FeCo2PtN (P4/mmm, No. 123), (001) biaxial strain, ε∥ = +2%, ε⊥ = 0 by HSE06 → theoretical energy gap 0.00 eV
Sr2Mg2ZnCu3Si4 (Cm, No. 8) by r2SCAN → unit-cell edge length a 16.50 Å, b-axis lattice constant 4.169 Å, c 7.221 Å, crystal density 4.401 g cm⁻³, average nearest-neighbour interatomic distance 2.590 Å, lattice parameter β (conventional cell) 115.9 degrees
ordered Sn0.5Si0.5O2 (F-43m, No. 216) by SevenNet-l3i5 (machine-learned potential) → heat of formation -1.98 eV/atom
PtCu5Al4 (P3m1, No. 156), (0001) biaxial strain, ε∥ = -3.6%, ε⊥ = 0 by WC → density of states within about 0.2 eV of the Fermi energy 0.282 states/eV per atom
Ru3PtNi2 (Pmma, No. 51) by PBEsol → heat of formation 0.16 eV/atom
Pt2Pd3Cu (P4/mmm, No. 123) by WC (remark: doubtful: it includes the strain energy of another functional's geometry) → heat of formation -0.04 eV/atom
CuFePb (P4/nmm, No. 129) by r2SCAN (remark: without LO-TO splitting) → ω_max(Γ) 210 cm⁻¹
MgTiCdGa (Pmmm, No. 47) by PET-OMat-S (machine-learned potential) → heat of formation -0.18 eV/atom